Computed values

Crystal	Case	Theory	Remark	Result
F-terminated amorphous HfO2 (6.7 F nm⁻²)	reaction [C4H9S]* + Ru(tmm)(CO)3 → [C4H9S]Ru(tmm)(CO)2* + CO (Ru(tmm)(CO)3 = tricarbonyl(trimethylenemethane)ruthenium) at a full inhibitor layer of butanethiol (bound by BuSH + F* → C4H9S* + HF; 4.2 per nm²), 1.19 nm² periodic slab model	r²SCAN+rVV10	not checked against measurements; one patch of a glass that a learned potential made; the slab has a lower form	reaction energy from the separated reactants to the adsorbed products 1.25 eV; overall reaction energy, separated reactants to separated products 1.43 eV
TiN(111) covered by a complete O layer continuing the N sublattice, with H on one third of the O atoms	reaction Ru(cymene)(chd) → Ru(cymene)* + chd (with further changes of bonds; Ru(cymene)(chd) = (1,3-cyclohexadiene)(p-cymene)ruthenium), 0.93 nm² periodic slab model	RPBE//r²SCAN+rVV10	not checked against measurements; other bonds change too	reaction energy from the separated reactants to the adsorbed products 2.03 eV; overall reaction energy, separated reactants to separated products 1.78 eV; product desorption energy -0.25 eV
methylated amorphous SiO2 as a model for SiOCH, with 2.8 Si–CH3 nm⁻² and 1.4 OH nm⁻²	reaction O-[C3H9Si]* + Ni(dmap)2 → O-Ni(dmap)* + [C3H9Si]dmap (Ni(dmap)2 = bis(1-dimethylamino-2-propoxo)nickel) at a full inhibitor layer of (dimethylamino)trimethylsilane (bound by SiMe3(NMe2) + H* → SiC3H9* + C2H7N; 0.7 per nm²), 1.45 nm² periodic slab model	r²SCAN+rVV10	not checked against measurements; one patch of a glass that a learned potential made; the slab may have a lower form	reaction energy from the separated reactants to the adsorbed products 0.09 eV